Relaxed structures from a DFT study of Mo on Si's site at the 30° Shockley partial in Si (Fd-3m)

They can include metastable forms and reference structures, such as a clean host or a free molecule. Learned potentials proposed many of the starting structures, and made any amorphous part.

The defect in the perfect supercell (MoSi575, charge +1, net moment 1 μB), relaxed in r2SCAN:
576
Lattice="20.0042 -18.8602 0 20.0042 18.8602 0 0 0 15.3993" pbc="T T T"
Si 22.217 -15.722 -0.001
Si 22.222 -13.364 0.002
Si 17.779 -12.576 -0.001
Si 24.445 -12.575 0.004
Si 17.785 -10.217 0
Si 24.451 -10.22 0.008
Si 13.335 -9.431 -0.001
Si 20.01 -9.432 0.002
Si 26.671 -9.428 0.006
Si 13.336 -7.073 0
Si 20.023 -7.074 -0.001
Si 26.732 -7.076 0.013
Si 8.885 -6.289 -0.001
Si 15.561 -6.288 0.001
Si 8.883 -3.931 -0.001
Si 15.558 -3.931 0.001
Si 22.233 -3.932 -0.001
Si 11.107 -3.147 0
Si 17.782 -3.147 0.001
Si 11.107 -0.788 0.001
Si 17.78 -0.79 0
Si 6.656 -0.008 -0.001
Si 13.33 -0.004 0.001
Si 20.003 -0.004 -0.001
Si 6.652 2.35 0.001
Si 13.332 2.357 -0.001
Si 20.002 2.353 -0.002
Si 8.878 3.122 0.003
Si 15.556 3.138 -0.001
Si 8.851 5.483 0.005
Si 13.354 9.38 0.035
Si 13.321 11.79 0.009
Si 11.14 8.539 0.085
Si 18.886 -15.72 1.922
Si 18.889 -13.362 1.924
Si 25.55 -13.364 1.93
Si 14.445 -12.575 1.921
Si 21.113 -12.576 1.927
Si 14.448 -10.217 1.923
Si 21.117 -10.218 1.929
Si 27.767 -10.217 1.933
Si 16.672 -9.432 1.925
Si 23.341 -9.433 1.932
Si 9.998 -7.073 1.925
Si 16.677 -7.073 1.925
Si 23.354 -7.076 1.927
Si 12.224 -6.289 1.926
Si 18.904 -6.29 1.925
Si 25.58 -6.29 1.924
Si 5.544 -3.932 1.921
Si 12.221 -3.931 1.926
Si 18.895 -3.933 1.925
Si 25.559 -3.935 1.923
Si 32.207 -3.911 1.893
Si 27.782 -3.169 1.894
Si 7.769 -3.147 1.923
Si 14.445 -3.147 1.926
Si 21.118 -3.147 1.924
Si 34.435 -3.145 1.914
Si 1.095 -0.791 1.919
Si 7.769 -0.789 1.925
Si 14.444 -0.788 1.926
Si 21.115 -0.79 1.924
Si 27.783 -0.803 1.91
Si 34.44 -0.786 1.912
Si 3.32 -0.005 1.922
Si 9.994 -0.008 1.927
Si 16.668 -0.005 1.925
Si 23.337 -0.004 1.921
Si 29.999 -0.005 1.909
Si 36.663 -0.003 1.917
Si 3.323 2.353 1.924
Si 9.992 2.352 1.93
Si 16.668 2.352 1.925
Si 23.335 2.354 1.922
Si 30.001 2.355 1.915
Si 36.666 2.355 1.919
Si 5.547 3.138 1.928
Si 12.214 3.134 1.922
Si 18.89 3.138 1.924
Si 25.557 3.141 1.918
Si 32.223 3.14 1.916
Si 12.223 5.503 1.938
Si 18.889 5.496 1.923
Si 25.557 5.499 1.92
Si 32.226 5.499 1.919
Si 7.771 6.281 1.94
Si 14.448 6.27 1.928
Si 21.111 6.283 1.921
Si 27.779 6.288 1.92
Si 21.108 8.64 1.92
Si 27.778 8.646 1.922
Si 16.67 9.422 1.925
Si 23.331 9.428 1.92
Si 30.003 9.43 1.923
Si 16.626 11.776 1.912
Si 23.324 11.785 1.917
Si 18.86 12.57 1.906
Si 25.549 12.571 1.92
Si 18.866 14.927 1.911
Si 21.095 15.711 1.915
Si 29.966 -7.036 1.998
Si 32.223 -6.263 1.963
Si 14.457 8.625 1.965
Si 9.993 9.399 1.976
Si 19.996 -16.506 3.847
Si 15.556 -13.36 3.847
Si 17.78 -12.574 3.849
Si 11.112 -10.216 3.847
Si 13.337 -9.431 3.849
Si 8.881 -6.289 3.849
Si 8.881 -3.931 3.849
Si 28.89 -3.92 3.832
Si 35.549 -3.927 3.838
Si 4.43 -3.148 3.845
Si 24.448 -3.147 3.849
Si 31.111 -3.139 3.834
Si 4.432 -0.79 3.847
Si 24.448 -0.79 3.847
Si 31.109 -0.781 3.836
Si 37.775 -0.787 3.843
Si 13.328 -0.003 3.848
Si 26.671 -0.009 3.836
Si 33.333 0 3.84
Si 39.998 -0.003 3.846
Si 20.001 2.353 3.85
Si 26.67 2.352 3.84
Si 33.335 2.358 3.842
Si 22.223 3.139 3.848
Si 28.891 3.143 3.84
Si 35.558 3.142 3.845
Si 22.221 5.497 3.848
Si 28.891 5.501 3.843
Si 17.778 6.281 3.848
Si 24.444 6.285 3.845
Si 31.115 6.286 3.845
Si 24.441 8.643 3.846
Si 19.999 9.427 3.846
Si 26.664 9.43 3.846
Si 19.982 11.783 3.836
Si 26.659 11.787 3.848
Si 15.545 12.576 3.844
Si 22.208 12.571 3.839
Si 22.209 14.928 3.842
Si 17.769 15.715 3.842
Si 22.219 -15.721 3.85
Si 22.22 -13.364 3.852
Si 24.442 -12.579 3.857
Si 17.784 -10.217 3.851
Si 24.445 -10.223 3.859
Si 20.008 -9.432 3.854
Si 26.667 -9.439 3.87
Si 13.341 -7.073 3.851
Si 20.013 -7.075 3.853
Si 26.647 -7.084 3.867
Si 15.568 -6.289 3.854
Si 22.237 -6.289 3.854
Si 28.853 -6.279 3.922
Si 15.559 -3.93 3.852
Si 22.227 -3.933 3.851
Si 11.107 -3.148 3.85
Si 17.783 -3.148 3.852
Si 11.106 -0.79 3.852
Si 17.781 -0.79 3.851
Si 6.657 -0.006 3.85
Si 20.004 -0.005 3.85
Si 6.657 2.352 3.853
Si 13.331 2.358 3.853
Si 8.881 3.136 3.856
Si 15.556 3.134 3.851
Si 8.882 5.494 3.861
Si 15.558 5.489 3.857
Si 11.102 6.282 3.857
Si 11.127 8.642 3.892
Si 17.78 8.639 3.853
Si 13.344 9.419 3.876
Si 13.331 11.771 3.862
Si 18.888 -15.717 5.773
Si 18.89 -13.36 5.775
Si 25.555 -13.364 5.781
Si 14.447 -12.572 5.772
Si 21.113 -12.575 5.778
Si 14.45 -10.215 5.775
Si 21.118 -10.217 5.781
Si 27.781 -10.222 5.792
Si 16.676 -9.43 5.778
Si 23.341 -9.432 5.787
Si 30 -9.432 5.803
Si 9.997 -7.073 5.773
Si 16.685 -7.073 5.781
Si 23.339 -7.075 5.786
Si 30.014 -7.079 5.802
Si 12.223 -6.289 5.774
Si 18.915 -6.29 5.787
Si 25.555 -6.286 5.801
Si 32.224 -6.28 5.768
Si 5.541 -3.932 5.772
Si 12.221 -3.931 5.775
Si 18.896 -3.933 5.778
Si 25.558 -3.93 5.775
Si 32.224 -3.923 5.758
Si 7.767 -3.148 5.774
Si 14.444 -3.144 5.775
Si 21.119 -3.149 5.779
Si 27.778 -3.142 5.765
Si 34.445 -3.14 5.764
Si 1.101 -0.788 5.771
Si 7.768 -0.79 5.775
Si 14.443 -0.785 5.776
Si 21.116 -0.791 5.776
Si 27.78 -0.783 5.763
Si 34.445 -0.783 5.765
Si 3.324 -0.003 5.773
Si 9.992 -0.006 5.777
Si 16.667 -0.005 5.776
Si 23.338 -0.006 5.775
Si 30.001 0.005 5.762
Si 36.667 0.001 5.768
Si 3.325 2.354 5.775
Si 9.994 2.352 5.779
Si 16.667 2.352 5.779
Si 23.336 2.352 5.772
Si 30.002 2.362 5.765
Si 36.669 2.358 5.77
Si 5.548 3.139 5.778
Si 12.216 3.14 5.777
Si 18.889 3.14 5.775
Si 25.558 3.14 5.766
Si 32.225 3.145 5.767
Si 12.222 5.498 5.781
Si 18.887 5.498 5.776
Si 25.556 5.498 5.769
Si 32.227 5.503 5.77
Si 7.772 6.281 5.785
Si 14.445 6.277 5.779
Si 21.109 6.285 5.773
Si 27.778 6.288 5.767
Si 14.455 8.632 5.794
Si 21.107 8.643 5.774
Si 27.778 8.645 5.77
Si 16.671 9.427 5.776
Si 23.329 9.428 5.772
Si 30.003 9.429 5.772
Si 16.669 11.784 5.765
Si 23.313 11.785 5.772
Si 18.885 12.572 5.766
Si 25.541 12.571 5.772
Si 18.881 14.93 5.767
Si 21.103 15.715 5.769
Si 19.998 -16.503 7.698
Si 22.221 -15.718 7.7
Si 15.559 -13.356 7.698
Si 22.225 -13.36 7.703
Si 17.783 -12.571 7.701
Si 24.447 -12.574 7.706
Si 11.112 -10.215 7.697
Si 17.79 -10.213 7.704
Si 24.455 -10.216 7.712
Si 13.336 -9.43 7.699
Si 20.016 -9.429 7.71
Si 26.676 -9.429 7.718
Si 13.338 -7.073 7.7
Si 20.035 -7.072 7.718
Si 26.68 -7.072 7.721
Si 8.882 -6.289 7.697
Si 15.563 -6.288 7.702
Si 22.271 -6.289 7.735
Si 28.888 -6.275 7.706
Si 8.882 -3.932 7.698
Si 15.559 -3.93 7.7
Si 22.234 -3.933 7.705
Si 28.894 -3.92 7.686
Si 35.554 -3.927 7.689
Si 24.455 -3.152 7.707
Si 4.43 -3.147 7.698
Si 11.106 -3.147 7.7
Si 17.783 -3.147 7.703
Si 31.114 -3.134 7.682
Si 4.433 -0.79 7.699
Si 11.106 -0.79 7.701
Si 17.78 -0.79 7.702
Si 24.451 -0.792 7.701
Si 31.113 -0.777 7.685
Si 37.778 -0.785 7.693
Si 6.657 -0.005 7.701
Si 13.328 0 7.702
Si 20.003 -0.004 7.7
Si 26.67 0 7.692
Si 33.335 0.005 7.69
Si 40 -0.001 7.696
Si 6.659 2.353 7.703
Si 13.329 2.359 7.705
Si 20.002 2.353 7.699
Si 26.669 2.358 7.692
Si 33.337 2.362 7.692
Si 8.882 3.139 7.704
Si 15.553 3.139 7.703
Si 22.224 3.14 7.697
Si 35.56 3.146 7.695
Si 28.889 3.15 7.689
Si 8.887 5.497 7.707
Si 15.553 5.496 7.706
Si 22.222 5.498 7.697
Si 28.89 5.506 7.692
Si 11.107 6.286 7.704
Si 17.774 6.285 7.701
Si 24.445 6.284 7.694
Si 31.115 6.288 7.695
Si 11.117 8.642 7.722
Si 17.774 8.643 7.705
Si 24.442 8.642 7.696
Si 13.336 9.43 7.705
Si 19.994 9.428 7.7
Si 26.665 9.429 7.696
Si 13.352 11.785 7.666
Si 19.97 11.785 7.707
Si 26.66 11.786 7.695
Si 15.56 12.575 7.686
Si 22.2 12.57 7.702
Si 22.209 14.927 7.698
Si 17.771 15.718 7.692
Si 18.89 -15.714 9.623
Si 18.896 -13.356 9.626
Si 25.559 -13.359 9.63
Si 14.447 -12.572 9.623
Si 21.121 -12.569 9.629
Si 14.449 -10.214 9.624
Si 21.134 -10.21 9.635
Si 27.797 -10.212 9.642
Si 16.674 -9.429 9.627
Si 23.364 -9.423 9.644
Si 30.008 -9.408 9.637
Si 9.996 -7.073 9.622
Si 16.678 -7.072 9.627
Si 30.03 -7.048 9.605
Si 12.222 -6.289 9.624
Si 18.905 -6.289 9.632
Si 32.241 -6.284 9.562
Si 5.545 -3.932 9.622
Si 12.22 -3.931 9.624
Si 18.897 -3.932 9.628
Si 25.576 -3.936 9.631
Si 32.218 -3.923 9.605
Si 7.769 -3.147 9.623
Si 14.444 -3.147 9.625
Si 21.121 -3.147 9.629
Si 27.784 -3.135 9.61
Si 34.437 -3.14 9.609
Si 1.096 -0.79 9.623
Si 7.77 -0.789 9.625
Si 14.444 -0.789 9.624
Si 21.116 -0.79 9.625
Si 27.784 -0.779 9.616
Si 34.445 -0.782 9.614
Si 3.321 -0.003 9.624
Si 9.994 -0.005 9.626
Si 16.667 -0.004 9.626
Si 23.338 -0.004 9.624
Si 30 0.017 9.605
Si 36.666 0.002 9.617
Si 3.326 2.355 9.626
Si 9.995 2.354 9.627
Si 16.667 2.354 9.626
Si 23.336 2.354 9.622
Si 30.001 2.37 9.612
Si 36.671 2.36 9.62
Si 5.549 3.142 9.627
Si 12.213 3.148 9.63
Si 18.889 3.139 9.624
Si 25.558 3.141 9.619
Si 32.226 3.147 9.618
Si 12.215 5.509 9.632
Si 18.888 5.497 9.623
Si 25.557 5.499 9.62
Si 32.228 5.504 9.62
Si 7.776 6.29 9.629
Si 14.438 6.289 9.628
Si 21.11 6.284 9.622
Si 27.779 6.288 9.619
Si 14.436 8.645 9.635
Si 21.107 8.641 9.623
Si 27.778 8.645 9.621
Si 16.653 9.431 9.627
Si 23.33 9.427 9.622
Si 30.002 9.429 9.622
Si 16.599 11.786 9.649
Si 23.324 11.785 9.621
Si 18.84 12.569 9.635
Si 25.548 12.571 9.621
Si 18.868 14.926 9.622
Si 21.095 15.712 9.623
Si 23.42 -7.067 9.666
Si 25.679 -6.291 9.709
Si 19.997 -16.505 11.548
Si 15.559 -13.356 11.548
Si 17.782 -12.572 11.55
Si 11.111 -10.215 11.547
Si 13.335 -9.43 11.549
Si 13.336 -7.072 11.549
Si 8.883 -6.289 11.548
Si 8.883 -3.932 11.548
Si 28.918 -3.909 11.517
Si 35.521 -3.942 11.542
Si 4.432 -3.147 11.547
Si 11.107 -3.147 11.549
Si 31.109 -3.089 11.517
Si 4.434 -0.789 11.548
Si 11.107 -0.789 11.549
Si 24.452 -0.79 11.549
Si 37.765 -0.794 11.544
Si 31.116 -0.748 11.527
Si 6.657 -0.004 11.549
Si 13.33 -0.006 11.549
Si 20.003 -0.004 11.549
Si 26.673 -0.002 11.544
Si 33.337 0.01 11.538
Si 39.992 -0.004 11.547
Si 13.333 2.352 11.545
Si 20.002 2.354 11.548
Si 26.67 2.356 11.544
Si 33.34 2.365 11.544
Si 22.224 3.14 11.547
Si 28.891 3.146 11.542
Si 35.561 3.147 11.545
Si 15.553 5.5 11.548
Si 22.223 5.498 11.546
Si 28.891 5.504 11.544
Si 17.776 6.283 11.547
Si 24.445 6.284 11.545
Si 31.115 6.288 11.545
Si 17.77 8.64 11.546
Si 24.443 8.642 11.546
Si 19.993 9.427 11.547
Si 26.666 9.429 11.546
Si 13.309 9.453 11.542
Si 19.983 11.784 11.541
Si 26.662 11.786 11.546
Si 22.209 12.57 11.545
Si 22.212 14.927 11.544
Si 17.747 15.707 11.544
Si 22.222 -15.713 11.55
Si 22.233 -13.353 11.553
Si 24.459 -12.559 11.555
Si 17.787 -10.214 11.552
Si 24.49 -10.196 11.567
Si 20.012 -9.429 11.555
Si 26.729 -9.402 11.579
Si 20.024 -7.073 11.555
Si 26.912 -7.044 11.646
Si 15.561 -6.288 11.551
Si 22.254 -6.289 11.561
Si 15.558 -3.93 11.55
Si 22.237 -3.932 11.553
Si 17.782 -3.147 11.551
Si 24.46 -3.148 11.554
Si 17.78 -0.79 11.55
Si 6.658 2.354 11.551
Si 8.881 3.138 11.55
Si 15.554 3.141 11.551
Si 8.882 5.497 11.552
Si 11.089 6.305 11.551
Si 11.096 8.678 11.591
Si 13.14 11.804 11.586
Si 15.42 12.567 11.568
Si 29.246 -6.239 11.669
Si 31.398 -6.407 13.163
Si 32.081 -4.067 13.418
Si 34.337 -3.228 13.445
Si 12.23 5.492 13.443
Si 16.634 11.777 13.43
Si 18.876 -15.731 13.472
Si 18.887 -13.368 13.474
Si 25.563 -13.349 13.479
Si 14.446 -12.572 13.472
Si 21.112 -12.577 13.476
Si 14.448 -10.215 13.473
Si 21.123 -10.218 13.478
Si 27.84 -10.19 13.509
Si 16.672 -9.43 13.475
Si 23.35 -9.429 13.481
Si 30.031 -9.29 13.507
Si 9.998 -7.073 13.473
Si 16.677 -7.072 13.475
Si 23.386 -7.073 13.475
Si 12.222 -6.289 13.474
Si 18.904 -6.289 13.477
Si 25.627 -6.291 13.484
Si 5.545 -3.932 13.471
Si 12.221 -3.931 13.474
Si 18.896 -3.932 13.475
Si 25.58 -3.934 13.476
Si 27.802 -3.154 13.456
Si 7.77 -3.148 13.473
Si 14.444 -3.146 13.475
Si 21.119 -3.147 13.475
Si 1.099 -0.788 13.469
Si 7.769 -0.789 13.473
Si 14.444 -0.788 13.474
Si 21.116 -0.789 13.474
Si 27.787 -0.793 13.466
Si 34.399 -0.843 13.462
Si 3.324 -0.001 13.472
Si 9.994 -0.006 13.475
Si 16.668 -0.005 13.475
Si 23.338 -0.004 13.472
Si 30.002 0.008 13.462
Si 36.632 -0.035 13.466
Si 36.653 2.334 13.469
Si 3.328 2.359 13.474
Si 9.993 2.353 13.473
Si 16.667 2.353 13.473
Si 23.336 2.354 13.471
Si 30.002 2.364 13.468
Si 5.553 3.148 13.475
Si 12.218 3.129 13.47
Si 18.89 3.139 13.473
Si 25.558 3.141 13.469
Si 32.225 3.146 13.467
Si 18.888 5.497 13.471
Si 25.557 5.499 13.47
Si 32.226 5.504 13.47
Si 7.786 6.299 13.474
Si 14.445 6.291 13.474
Si 21.111 6.283 13.471
Si 27.779 6.288 13.469
Si 21.108 8.64 13.47
Si 27.779 8.645 13.471
Si 14.427 8.655 13.462
Si 16.656 9.422 13.472
Si 23.33 9.427 13.47
Si 30.003 9.43 13.472
Si 23.323 11.785 13.469
Si 18.864 12.571 13.46
Si 25.549 12.571 13.471
Si 18.871 14.928 13.462
Si 21.098 15.714 13.468
Mo 31.068 -7.841 15.258
Si 28.979 -6.352 15.337
Si 19.992 -16.509 15.396
Si 15.556 -13.362 15.395
Si 11.111 -10.215 15.397
Si 22.252 -6.29 15.396
Si 28.904 -3.985 15.374
Si 35.513 -3.921 15.368
Si 31.096 -3.153 15.355
Si 4.431 -3.148 15.395
Si 24.456 -3.147 15.394
Si 4.431 -0.791 15.397
Si 24.451 -0.79 15.396
Si 31.106 -0.794 15.382
Si 37.763 -0.794 15.388
Si 26.673 -0.005 15.389
Si 33.325 -0.008 15.386
Si 39.991 -0.008 15.392
Si 26.67 2.354 15.393
Si 33.333 2.352 15.39
Si 22.224 3.14 15.396
Si 28.89 3.146 15.392
Si 35.555 3.138 15.393
Si 15.555 5.497 15.396
Si 22.223 5.497 15.396
Si 28.891 5.504 15.395
Si 11.089 6.187 15.374
Si 17.778 6.282 15.397
Si 24.445 6.285 15.395
Si 31.114 6.288 15.395
Si 17.773 8.639 15.394
Si 24.444 8.642 15.395
Si 19.995 9.426 15.394
Si 26.666 9.429 15.396
Si 19.978 11.783 15.386
Si 26.664 11.787 15.396
Si 15.546 12.583 15.35
Si 22.206 12.57 15.392
Si 22.21 14.927 15.392
Si 17.75 15.707 15.382
